Relaxed structures from a DFT study of an O vacancy near the interface of orthorhombic HfO2(100) on amorphous SiO2

They can include metastable forms and reference structures, such as a clean host or a free molecule. Learned potentials proposed many of the starting structures, and made any amorphous part.

A reaction's end (HHf50O173Si37, charge +1), relaxed in r2SCAN:
261
Lattice="11.2608 0 0 0.0512 11.2991 0 0 0 25.829" pbc="T T T"
O 11.151 10.24 0.022
O 6.699 1.086 0.137
O 2.859 6.022 0.165
O 4.925 7.655 0.203
O 9.263 1.909 0.3
O 0.324 6.757 0.322
O 7.229 8.843 0.265
O 4.842 4.133 0.443
O 2.441 10.921 0.375
Hf 2.416 1.842 0.926
Hf 9.071 4.113 0.942
Hf 1.079 4.947 0.923
Hf 3.54 9.294 1.06
Hf 11.252 8.582 1.159
Hf 6.806 10.693 1.233
Hf 4.615 5.888 1.264
Hf 10.429 0.616 1.42
Hf 5.884 2.788 1.357
Hf 8.197 7.378 1.389
O 8.756 10.696 1.743
O 4.234 1.579 1.775
O 10.865 3.68 1.833
O 6.552 6.172 1.869
O 1.847 8.421 1.889
O 0.958 1.087 2.433
O 7.686 3.316 2.425
O 2.028 3.397 2.426
O 5.337 10.05 2.392
O 9.903 7.895 2.535
O 8.864 5.584 2.569
O 4.157 7.883 2.628
O 6.485 1.011 2.725
O 3.262 5.562 2.674
O 11.001 10.186 2.656
O 0.739 6.089 2.946
O 7.49 8.608 2.999
O 3.037 10.66 3.007
O 9.775 1.61 3.122
O 5.313 3.942 3.07
Hf 4.611 0.508 3.584
Hf 0.278 2.839 3.588
Hf 7.036 5.089 3.633
Hf 2.425 7.286 3.589
Hf 9.238 9.65 3.678
Hf 5.636 8.552 3.943
Hf 1.283 10.816 3.936
Hf 7.931 1.809 4.014
Hf 3.434 4.044 4.008
Hf 10.276 6.274 3.992
O 3.48 1.943 4.449
O 10.307 4.211 4.519
O 5.803 6.488 4.475
O 1.255 8.727 4.494
O 8.094 11.053 4.537
O 0.517 1.264 4.979
O 9.536 8.07 5.035
O 5.048 10.313 5.007
O 7.287 3.555 5.07
O 2.739 5.797 5.117
O 1.67 3.524 5.216
O 8.437 5.808 5.19
O 3.927 8.044 5.229
O 10.688 10.311 5.22
O 6.165 1.291 5.309
O 4.656 4.238 5.736
O 0.161 6.494 5.734
O 6.918 8.786 5.682
O 2.442 11.026 5.712
O 9.141 2.02 5.792
Hf 2.297 1.779 6.249
Hf 0.084 8.576 6.24
Hf 9.081 4.086 6.271
Hf 4.561 6.321 6.257
Hf 6.829 10.844 6.265
Hf 10.355 0.584 6.49
Hf 5.85 2.866 6.644
Hf 1.375 5.11 6.639
Hf 8.094 7.398 6.564
Hf 3.642 9.626 6.577
O 6.405 6.192 7.106
O 1.911 8.505 7.125
O 4.111 1.732 7.163
O 10.895 3.934 7.186
O 8.64 10.792 7.166
O 0.791 1.164 7.551
O 9.866 7.938 7.63
O 5.385 10.195 7.634
O 7.647 3.407 7.736
O 3.161 5.641 7.687
O 8.761 5.666 7.809
O 4.267 7.941 7.833
O 10.989 10.186 7.79
O 2.024 3.389 7.91
O 6.478 1.135 7.953
O 7.496 8.527 8.323
O 3.056 10.778 8.346
O 5.274 3.915 8.438
O 0.769 6.208 8.352
O 9.727 1.694 8.468
Hf 4.683 0.635 8.916
Hf 6.939 5.221 8.892
Hf 2.502 7.399 8.861
Hf 9.177 9.689 8.852
Hf 0.275 2.959 8.95
H 10.031 1.022 9.093
Hf 1.22 10.773 9.117
Hf 10.172 6.406 9.17
Hf 3.453 4.038 9.341
Hf 5.673 8.679 9.27
Hf 7.741 1.978 9.393
O 1.19 8.731 9.631
O 5.674 6.579 9.673
O 10.253 4.314 9.829
O 8.259 0.006 9.984
O 0.603 1.238 10.036
O 3.489 1.952 9.957
O 2.725 5.821 10.245
O 9.566 8.149 10.213
O 5.125 10.445 10.232
O 10.646 10.378 10.329
O 7.284 3.716 10.434
O 8.37 5.967 10.366
O 3.864 8.178 10.502
O 6.112 1.472 10.6
O 1.589 3.55 10.585
O 6.999 8.966 10.924
O 11.256 6.555 11.004
O 4.64 4.295 11.054
O 2.223 10.816 11.083
Hf 4.439 6.395 11.428
Hf 0.118 8.664 11.418
Hf 2.144 1.543 11.484
Hf 9.019 4.276 11.496
Hf 9.868 0.423 11.665
Hf 6.674 10.94 11.661
Hf 1.229 5.28 11.845
Hf 8.205 7.549 11.819
O 6.356 6.362 12.14
Hf 5.889 3.068 12.155
O 1.81 8.215 12.266
Hf 3.33 9.481 12.282
O 0.257 1.486 12.545
O 10.812 3.991 12.483
O 8.392 11.094 12.61
O 3.011 5.8 12.823
O 3.441 0.99 12.921
O 9.864 8.178 12.856
O 10.94 10.317 12.903
O 8.753 5.806 12.965
O 6.048 1.27 13.112
O 4.596 7.747 13.133
O 5.162 10.358 13.054
O 1.881 3.268 13.228
O 7.444 3.814 13.245
Si 0.264 2.86 13.377
O 7.266 8.287 13.503
O 4.514 3.419 13.589
Si 6.081 7.238 13.551
Si 4.752 0.509 13.764
O 0.791 5.858 13.753
Si 10.311 9.274 14
Si 7.802 5.169 14.148
O 2.717 9.858 14.146
Si 2.271 6.116 14.311
Si 3.127 3.495 14.377
O 6.468 6.033 14.607
O 10.983 2.673 14.834
O 0.329 8.71 14.79
O 9.182 9.608 15.104
O 2.849 4.868 15.168
O 2.559 7.434 15.167
Si 1.897 8.918 15.159
O 4.727 0.67 15.385
O 2.816 2.323 15.451
O 8.694 4.992 15.47
O 0.384 0.292 15.94
Si 11.019 1.756 16.168
Si 4.064 1.824 16.353
O 9.498 7.361 16.415
O 5 3.16 16.504
O 9.468 1.552 16.567
Si 9.191 8.948 16.605
Si 9.401 5.778 16.712
O 1.822 9.52 16.676
O 10.797 5.021 17.033
Si 0.587 10.465 17.125
O 7.455 3.089 17.24
O 0.548 2.624 17.277
O 7.765 9.151 17.397
O 10.437 9.67 17.371
Si 6.002 3.595 17.704
Si 8.641 2.174 17.805
O 3.652 1.387 17.861
Si 11.046 3.802 18.09
O 6.071 5.168 18.112
O 8.615 5.576 18.09
O 0.924 11.293 18.475
O 7.984 0.968 18.64
O 9.681 3.097 18.651
Si 7.052 8.912 18.866
O 5.541 2.76 19.007
Si 7.312 5.81 18.979
O 5.436 9.056 19.145
Si 4.243 1.854 19.32
O 0.672 4.295 19.319
O 7.287 7.38 19.273
O 1.244 6.886 19.657
Si 8.404 0.1 19.933
O 7.769 9.943 19.884
Si 0.322 10.937 19.933
O 10.036 11.279 19.987
O 4.725 0.552 20.12
O 0.515 9.355 20.067
Si 1.149 5.42 20.342
O 3.279 2.665 20.362
O 7.457 5.06 20.397
O 3.056 8.719 20.371
Si 1.524 8.218 20.542
Si 4.664 8.778 20.567
O 2.621 5.108 20.901
O 0.982 0.469 21.104
O 7.971 0.911 21.236
O 5.071 4.369 21.16
O 5.166 7.422 21.308
Si 3.562 3.914 21.393
O 0.168 5.496 21.636
Si 4.688 0.176 21.699
Si 6.568 4.622 21.668
O 5.047 9.902 21.677
O 1.073 7.913 22.076
O 3.259 0.446 22.342
O 7.199 3.269 22.259
Si 7.229 1.673 22.408
Si 1.688 0.675 22.522
O 5.745 1.053 22.549
O 6.475 5.77 22.813
Si 0.44 6.596 22.798
Si 5.442 7.02 22.854
O 3.388 3.682 22.997
O 1.397 2.15 23.127
O 4.063 6.696 23.624
O 1.23 10.893 23.633
O 10.34 6.752 23.65
O 6.16 8.219 23.708
O 8.095 1.412 23.76
O 1.59 6.184 23.847
Si 2.527 2.854 24.093
Si 2.797 6.948 24.631
O 3.326 1.742 24.934
O 2.617 8.476 25.142
Si 7.9 1.928 25.248
Si 10.133 6.427 25.235
Si 5.863 8.684 25.206
Si 1.141 11.077 25.216
O 1.884 3.578 25.461
O 10.627 4.772 25.49
O 7.405 3.426 25.618
O 5.191 10.108 25.598
O 0.588 1.246 25.746
O 8.59 5.884 25.794
O 9.635 7.979 25.821

A reaction's end (HHf50O173Si37, charge +1), relaxed in r2SCAN:
261
Lattice="11.2608 0 0 0.0512 11.2991 0 0 0 25.829" pbc="T T T"
O 9.637 7.986 0
O 11.155 10.241 0.028
O 6.703 1.09 0.128
O 2.858 6.025 0.161
O 4.919 7.66 0.209
O 9.267 1.91 0.292
O 0.325 6.763 0.326
O 7.226 8.846 0.271
O 4.848 4.144 0.426
O 2.444 10.927 0.378
Hf 2.414 1.848 0.925
Hf 9.073 4.117 0.939
Hf 1.08 4.953 0.923
Hf 3.539 9.301 1.069
Hf 11.254 8.586 1.169
Hf 6.807 10.701 1.232
Hf 5.884 2.795 1.342
Hf 4.614 5.889 1.264
Hf 10.429 0.62 1.421
Hf 8.198 7.388 1.398
O 8.757 10.701 1.744
O 4.233 1.59 1.771
O 10.867 3.691 1.833
O 6.549 6.189 1.87
O 1.85 8.425 1.895
O 0.958 1.097 2.44
O 7.681 3.324 2.411
O 2.032 3.405 2.421
O 5.336 10.056 2.393
O 9.904 7.906 2.547
O 8.862 5.593 2.577
O 4.159 7.892 2.641
O 6.478 1.017 2.712
O 3.25 5.578 2.67
O 11.005 10.195 2.665
O 5.308 3.97 3.048
O 0.737 6.106 2.954
O 7.494 8.613 3.011
O 3.03 10.673 3.015
O 9.775 1.619 3.112
Hf 4.608 0.51 3.579
Hf 0.284 2.842 3.588
Hf 7.035 5.099 3.629
Hf 2.425 7.299 3.599
Hf 9.246 9.664 3.694
Hf 5.64 8.558 3.947
Hf 7.928 1.811 3.995
Hf 3.434 4.063 4.003
Hf 10.278 6.288 3.999
Hf 1.272 10.842 3.958
O 3.491 1.958 4.445
O 10.313 4.221 4.51
O 5.807 6.494 4.486
O 1.257 8.749 4.504
O 8.073 11.053 4.526
O 0.521 1.286 5.004
O 7.287 3.562 5.047
O 9.54 8.083 5.049
O 5.059 10.318 5.009
O 2.746 5.808 5.121
O 1.675 3.541 5.199
O 8.444 5.814 5.21
O 3.931 8.052 5.242
O 10.677 10.346 5.241
O 6.161 1.303 5.298
O 4.661 4.244 5.73
O 0.17 6.509 5.738
O 6.924 8.786 5.696
O 2.463 11.037 5.715
O 9.132 2.022 5.753
Hf 2.327 1.793 6.231
Hf 9.091 4.071 6.239
Hf 0.088 8.608 6.235
Hf 4.565 6.324 6.26
Hf 6.828 10.861 6.258
Hf 10.33 0.631 6.577
Hf 5.859 2.873 6.641
Hf 1.359 5.109 6.641
Hf 8.088 7.408 6.578
Hf 3.654 9.639 6.592
O 6.421 6.195 7.115
O 1.916 8.531 7.147
O 4.136 1.723 7.169
O 10.904 3.926 7.175
O 8.64 10.801 7.169
O 0.844 1.132 7.557
O 9.873 7.954 7.639
O 5.407 10.199 7.638
O 7.644 3.435 7.707
O 3.148 5.637 7.688
O 4.281 7.933 7.837
O 11.004 10.178 7.789
O 6.515 1.145 7.942
O 2.041 3.35 7.87
O 8.795 5.65 7.865
O 7.517 8.53 8.345
O 9.752 1.733 8.448
O 5.263 3.935 8.425
O 0.761 6.215 8.356
O 3.087 10.767 8.37
Hf 4.73 0.647 8.93
Hf 0.296 2.764 8.881
Hf 6.921 5.206 8.899
Hf 2.514 7.39 8.858
Hf 9.201 9.735 8.857
H 9.541 4.191 8.985
Hf 1.244 10.717 9.119
Hf 10.184 6.521 9.168
Hf 7.895 1.917 9.325
Hf 3.431 4.025 9.324
Hf 5.688 8.68 9.275
O 1.173 8.68 9.649
O 10.167 4.235 9.729
O 5.695 6.58 9.687
O 3.512 1.958 9.976
O 8.285 11.249 9.991
O 0.698 1.161 10.05
O 2.732 5.807 10.245
O 9.548 8.18 10.239
O 5.148 10.438 10.229
O 10.676 10.35 10.334
O 7.337 3.68 10.391
O 8.415 5.945 10.412
O 1.538 3.542 10.534
O 3.867 8.162 10.505
O 6.131 1.457 10.58
O 4.66 4.29 11.026
O 11.23 6.509 10.998
O 6.97 8.935 10.965
O 2.259 10.767 11.109
Hf 4.45 6.382 11.425
Hf 0.121 8.654 11.448
Hf 2.172 1.504 11.487
Hf 9.882 0.418 11.619
Hf 8.935 4.28 11.608
Hf 6.688 10.944 11.656
Hf 1.253 5.267 11.822
Hf 8.194 7.552 11.842
Hf 5.889 3.02 12.089
O 6.363 6.341 12.159
O 1.812 8.175 12.278
Hf 3.341 9.447 12.311
O 10.807 3.983 12.411
O 0.261 1.476 12.515
O 8.424 11.063 12.586
O 3.022 5.786 12.818
O 3.454 0.966 12.94
O 9.86 8.168 12.871
O 10.952 10.305 12.901
O 8.745 5.808 13.037
O 6.065 1.252 13.107
O 4.593 7.726 13.142
O 5.173 10.339 13.062
O 1.886 3.258 13.189
O 7.442 3.817 13.215
Si 0.263 2.858 13.329
O 4.521 3.393 13.544
O 7.265 8.251 13.549
Si 6.071 7.214 13.571
O 0.794 5.816 13.738
Si 4.772 0.489 13.772
Si 10.304 9.279 14.003
Si 7.767 5.157 14.187
O 2.714 9.828 14.167
Si 3.141 3.474 14.343
Si 2.268 6.093 14.304
O 6.421 5.998 14.628
O 10.987 2.681 14.79
O 0.313 8.7 14.8
O 2.863 4.842 15.146
O 9.17 9.613 15.102
O 2.531 7.406 15.179
Si 1.88 8.896 15.177
O 4.75 0.664 15.392
O 2.83 2.307 15.423
O 8.649 4.967 15.511
O 0.374 0.294 15.924
Si 11.021 1.769 16.131
Si 4.07 1.822 16.346
O 9.466 7.355 16.413
O 9.467 1.577 16.525
O 5.004 3.16 16.503
Si 9.171 8.948 16.601
Si 9.384 5.775 16.728
O 1.797 9.514 16.688
O 10.789 5.026 17.023
Si 0.564 10.473 17.119
O 0.554 2.639 17.237
O 7.453 3.078 17.249
O 7.746 9.153 17.393
O 10.415 9.674 17.366
Si 6.002 3.588 17.709
Si 8.652 2.166 17.787
O 3.646 1.39 17.853
Si 11.052 3.801 18.072
O 6.078 5.161 18.119
O 8.626 5.572 18.122
O 0.831 0.017 18.465
O 8.021 0.939 18.61
O 9.696 3.081 18.636
Si 7.04 8.912 18.865
O 5.538 2.752 19.009
Si 7.311 5.808 18.994
O 5.425 9.052 19.144
Si 4.234 1.851 19.317
O 0.671 4.292 19.307
O 7.281 7.381 19.271
O 1.234 6.88 19.649
Si 8.401 0.095 19.93
O 7.754 9.944 19.884
Si 0.317 10.937 19.933
O 0.529 9.356 20.036
O 10.029 11.256 20.036
O 4.71 0.547 20.118
Si 1.141 5.415 20.337
O 3.273 2.665 20.358
O 7.452 5.066 20.415
O 3.055 8.703 20.375
Si 1.519 8.213 20.533
Si 4.66 8.772 20.569
O 2.615 5.108 20.895
O 0.99 0.462 21.1
O 7.945 0.938 21.205
O 5.065 4.37 21.16
O 5.173 7.422 21.311
Si 3.556 3.915 21.389
O 0.164 5.494 21.634
Si 4.681 0.174 21.698
Si 6.557 4.625 21.681
O 5.04 9.899 21.676
O 1.05 7.918 22.063
O 3.257 0.447 22.348
O 7.185 3.272 22.274
Si 7.221 1.676 22.404
Si 1.686 0.673 22.523
O 5.741 1.048 22.548
O 6.463 5.769 22.829
Si 0.431 6.6 22.794
Si 5.439 7.026 22.86
O 3.379 3.686 22.994
O 1.392 2.149 23.125
O 4.054 6.712 23.623
O 1.227 10.894 23.636
O 8.097 1.406 23.749
O 10.333 6.757 23.651
O 6.159 8.223 23.715
O 1.584 6.199 23.843
Si 2.52 2.857 24.091
Si 2.79 6.959 24.633
O 3.324 1.749 24.933
O 2.611 8.484 25.149
Si 7.905 1.929 25.237
Si 10.133 6.435 25.238
Si 5.86 8.687 25.212
Si 1.142 11.077 25.219
O 1.878 3.583 25.458
O 10.627 4.779 25.488
O 7.412 3.429 25.604
O 5.19 10.113 25.602
O 0.589 1.247 25.748
O 8.591 5.891 25.802

A reaction's end (HHf50O173Si37, charge +1), relaxed in r2SCAN:
261
Lattice="11.2608 0 0 0.0512 11.2991 0 0 0 25.829" pbc="T T T"
O 9.634 7.984 0.002
O 11.151 10.237 0.03
O 6.696 1.086 0.139
O 2.86 6.021 0.164
O 4.925 7.65 0.207
O 9.261 1.911 0.303
O 0.324 6.764 0.328
O 7.226 8.846 0.266
O 4.841 4.138 0.428
O 2.44 10.921 0.384
Hf 2.404 1.844 0.933
Hf 9.068 4.117 0.943
Hf 1.079 4.954 0.932
Hf 3.536 9.289 1.059
Hf 11.244 8.584 1.174
Hf 6.798 10.693 1.239
Hf 5.874 2.791 1.35
Hf 4.61 5.881 1.271
Hf 10.421 0.616 1.427
Hf 8.191 7.384 1.395
O 8.75 10.701 1.747
O 4.221 1.589 1.782
O 10.861 3.687 1.838
O 6.547 6.182 1.87
O 1.844 8.422 1.888
O 7.671 3.318 2.415
O 2.019 3.396 2.431
O 5.316 10.053 2.389
O 0.945 1.092 2.451
O 9.892 7.901 2.547
O 8.857 5.587 2.572
O 4.15 7.881 2.633
O 6.467 1.012 2.722
O 3.229 5.571 2.663
O 10.995 10.192 2.671
O 5.293 3.972 3.047
O 0.725 6.102 2.951
O 7.48 8.62 3
O 3.015 10.671 3.031
O 9.766 1.614 3.121
Hf 4.591 0.509 3.588
Hf 0.265 2.839 3.597
Hf 7.03 5.092 3.629
Hf 2.412 7.298 3.595
Hf 9.238 9.656 3.696
Hf 5.628 8.555 3.94
Hf 7.919 1.806 4.004
Hf 3.416 4.056 3.999
Hf 10.267 6.277 4.001
Hf 1.258 10.837 3.968
O 3.48 1.955 4.463
O 10.294 4.212 4.515
O 5.798 6.492 4.479
O 1.238 8.743 4.499
O 8.065 11.045 4.53
O 0.502 1.285 5.024
O 7.268 3.551 5.042
O 9.526 8.073 5.043
O 5.043 10.311 5.009
O 2.735 5.806 5.113
O 1.664 3.536 5.21
O 8.429 5.801 5.201
O 3.917 8.052 5.231
O 6.149 1.286 5.308
O 10.663 10.339 5.255
O 4.643 4.247 5.726
O 0.16 6.5 5.733
O 6.911 8.779 5.687
O 2.44 11.037 5.729
O 9.12 2.012 5.769
Hf 0.073 8.592 6.245
Hf 6.823 10.835 6.249
Hf 2.288 1.792 6.256
Hf 9.072 4.067 6.264
Hf 4.555 6.328 6.25
Hf 10.323 0.623 6.593
Hf 5.819 2.869 6.619
Hf 1.364 5.112 6.638
Hf 8.085 7.389 6.571
Hf 3.634 9.634 6.586
O 6.397 6.183 7.113
O 1.912 8.501 7.123
O 4.105 1.723 7.178
O 10.895 3.957 7.169
O 8.626 10.801 7.185
O 0.822 1.132 7.6
O 9.861 7.919 7.625
O 5.387 10.202 7.638
O 7.593 3.416 7.675
O 3.158 5.629 7.684
O 8.743 5.646 7.827
O 4.276 7.938 7.829
O 10.989 10.165 7.81
O 6.485 1.14 7.945
O 1.994 3.37 7.906
O 7.5 8.53 8.324
O 5.253 3.911 8.433
O 0.772 6.218 8.352
O 3.06 10.761 8.374
O 9.727 1.763 8.454
Hf 2.511 7.395 8.85
Hf 4.691 0.63 8.93
Hf 0.191 2.876 8.92
Hf 6.914 5.185 8.881
Hf 9.188 9.69 8.86
Hf 10.175 6.381 9.148
Hf 1.211 10.779 9.137
Hf 7.851 1.901 9.237
Hf 3.417 4.025 9.319
Hf 5.68 8.681 9.263
O 1.216 8.716 9.64
O 5.693 6.581 9.671
O 10.253 4.288 9.84
O 3.501 1.943 9.971
O 8.322 11.285 9.976
O 0.564 1.209 10.12
O 2.728 5.808 10.241
O 9.571 8.113 10.197
O 5.14 10.44 10.242
O 10.674 10.292 10.345
O 7.387 3.628 10.397
O 8.365 5.957 10.382
O 3.879 8.169 10.498
O 6.166 1.46 10.599
O 1.595 3.522 10.595
O 7.023 8.98 10.924
O 4.674 4.295 11.02
O 11.247 6.509 11.009
O 2.243 10.819 11.096
H 9.187 2.228 11.199
Hf 4.451 6.387 11.415
Hf 0.142 8.592 11.411
Hf 2.159 1.552 11.496
Hf 9.007 4.343 11.498
Hf 10.013 0.379 11.641
Hf 6.716 10.963 11.653
Hf 1.248 5.241 11.831
Hf 8.201 7.566 11.806
Hf 5.89 3.047 12.102
O 6.374 6.361 12.13
O 1.839 8.197 12.266
Hf 3.356 9.48 12.267
O 10.794 3.969 12.494
O 0.27 1.49 12.6
O 8.451 11.212 12.568
O 3.025 5.782 12.806
O 9.86 8.184 12.848
O 3.463 1.004 12.925
O 10.962 10.302 12.898
O 8.775 5.823 12.968
O 5.182 10.362 13.044
O 6.071 1.278 13.113
O 4.608 7.732 13.129
O 1.89 3.278 13.233
O 7.488 3.808 13.175
Si 0.275 2.876 13.413
Si 6.092 7.226 13.546
O 7.273 8.28 13.51
O 4.534 3.422 13.559
O 0.808 5.834 13.744
Si 4.774 0.508 13.76
Si 10.323 9.263 13.997
Si 7.818 5.153 14.129
O 2.73 9.856 14.129
Si 2.288 6.108 14.295
Si 3.157 3.497 14.367
O 6.479 6.002 14.587
O 0.344 8.697 14.775
O 10.998 2.692 14.871
O 2.574 7.428 15.148
Si 1.913 8.912 15.14
O 9.198 9.608 15.101
O 2.883 4.871 15.158
O 4.744 0.666 15.382
O 2.834 2.325 15.438
O 8.707 4.97 15.451
O 0.392 0.292 15.952
Si 11.027 1.755 16.193
Si 4.077 1.822 16.346
O 9.502 7.349 16.39
O 5.013 3.159 16.49
O 9.475 1.547 16.59
Si 9.206 8.938 16.6
Si 9.405 5.767 16.697
O 1.839 9.513 16.656
O 10.797 5.009 17.032
Si 0.607 10.453 17.123
O 7.461 3.098 17.239
O 0.554 2.615 17.311
O 7.783 9.144 17.395
O 10.46 9.648 17.364
Si 6.004 3.601 17.696
Si 8.639 2.181 17.819
O 3.658 1.391 17.853
Si 11.046 3.802 18.104
O 6.068 5.176 18.1
O 8.608 5.58 18.071
O 0.962 11.262 18.479
O 7.963 0.987 18.657
O 9.678 3.105 18.665
Si 7.063 8.912 18.864
O 5.537 2.772 18.999
Si 7.311 5.812 18.968
O 5.448 9.061 19.146
Si 4.242 1.861 19.314
O 0.67 4.309 19.328
O 7.293 7.38 19.272
O 1.254 6.896 19.666
O 9.996 0.003 19.933
Si 8.412 0.104 19.93
O 7.787 9.943 19.878
Si 0.33 10.936 19.933
O 4.727 0.56 20.114
O 0.501 9.355 20.094
O 3.276 2.669 20.357
O 7.454 5.055 20.381
Si 1.154 5.43 20.352
O 3.059 8.738 20.369
Si 1.53 8.227 20.554
Si 4.668 8.786 20.567
O 2.624 5.111 20.909
O 0.97 0.47 21.113
O 5.074 4.358 21.167
O 7.998 0.889 21.255
O 5.163 7.429 21.307
Si 3.562 3.912 21.397
O 0.169 5.507 21.641
Si 4.689 0.185 21.693
Si 6.574 4.619 21.66
O 5.054 9.912 21.674
O 1.092 7.915 22.089
O 7.219 3.267 22.24
O 3.258 0.452 22.334
Si 7.239 1.672 22.406
Si 1.687 0.677 22.528
O 5.749 1.065 22.536
O 6.483 5.771 22.801
Si 0.445 6.602 22.807
Si 5.445 7.018 22.852
O 3.385 3.678 23.001
O 1.393 2.151 23.133
O 4.067 6.687 23.621
O 1.236 10.894 23.641
O 10.345 6.764 23.657
O 6.159 8.216 23.71
O 8.093 1.413 23.764
O 1.593 6.18 23.853
Si 2.522 2.856 24.101
Si 2.803 6.945 24.631
O 3.32 1.743 24.942
O 2.627 8.475 25.137
Si 10.133 6.434 25.242
Si 5.86 8.681 25.208
Si 1.139 11.075 25.225
Si 7.897 1.929 25.252
O 1.878 3.58 25.468
O 10.626 4.779 25.494
O 7.402 3.428 25.613
O 5.187 10.105 25.598
O 0.583 1.243 25.755
O 8.589 5.889 25.798
